{"compound": "α-Al2O3", "space_group": "R-3c", "system": "Co on Al's site, charge -1, spin 3/2, about C3 symmetry, nucleus: Al with 6 O at 1.81 to 1.98 Å, 3.57 Å from the atom with the most spin, mean of 3 alike", "method": "HSE06", "remark": "the isotropic part lacks core polarization", "smallest-magnitude principal component of A(²⁷Al) [MHz]": 0.02, "²⁷Al principal hyperfine constant A_ii (middle in magnitude) [MHz]": 0.20, "aluminum-27 A-tensor principal value with the largest magnitude [MHz]": 1.40}
{"compound": "AlN", "system": "H_i–Li_Al center, charge +1, spin 1, about Cs symmetry, nucleus: Al with 4 N at 1.86 to 1.94 Å and 1 Li at 2.54 Å, 1.94 Å from the atom with the most spin, mean of 2 alike", "method": "HSE06", "remark": "the ground state is unsure; the isotropic part lacks core polarization", "smallest-magnitude principal component of A(²⁷Al) [MHz]": -10.0, "²⁷Al principal hyperfine constant A_ii (middle in magnitude) [MHz]": -12.8, "aluminum-27 A-tensor principal value with the largest magnitude [MHz]": -13.1}